DFT results

We ran DD-r²SCANH on SrCa2PbTeSe3 (Pm) and found that its calculated smallest direct gap is 3.377 eV.